Calculated properties

(0001) face of beta-Si₃N₄ carrying 6.0 silicon-hydrogen bonds and 6.0 NH groups per square nanometre, reaction aniline → NHPh* + H* (by N-H scission, opening one of the surface's Si-N bonds), in-plane cell area 1.50 nm², pressure of the gas 10 Pa
functional: transition-state theory on optB88-vdW//r²SCAN+rVV10
remark: r2SCAN+rVV10 missed its lab check on sticking probabilities; with estimated vibrations
log10(k/s⁻¹) from the adsorbed state at 250 °C: -6.8

bare Mo(110) slab, reaction [C5HF6O2]* + Mo(CO)6 → [C5HF6O2]Mo(CO)5* + CO at a full inhibitor layer of hexafluoroacetylacetone (enol) (bound by Hhfac → C5HO2F6* + ½ H2; 2.6 per nm²), in-plane cell area 1.54 nm², pressure of the gas 10 Pa
functional: transition-state theory on rev-vdW-DF2//r²SCAN+rVV10
remark: not checked against measurements; a higher saddle may lie on the way; an unconfirmed saddle; with estimated vibrations
log10(k/s⁻¹) from the adsorbed state at 250 °C: -22.2